Q: What does DFT (r2SCAN) give for SiPN3 in Cc?
A: The shear modulus of elasticity is 116.6 GPa and the modulus of elasticity in tension is 277 GPa.